Simulation summary

orthorhombic gallium aluminum arsenide Ga2AlAs3 [Imm2]; DFT-PBE; lowest optical phonon at the zone centre (negative if imaginary) 74.77 cm⁻¹
InGa3Sb4 [P-4m2]; PET-MAD-S 1.6 (machine-learned potential) (remark: without LO-TO splitting); top optical phonon 217 cm-1
monoclinic In4N2PSb [Cm]; PET-OMat-S (machine-learned potential); bulk modulus 61 GPa
orthorhombic titanium niobium hafnium silicide Ti2NbHfSi4 [Pmmm]; DFT-PBE; volume 15.8 Å³/atom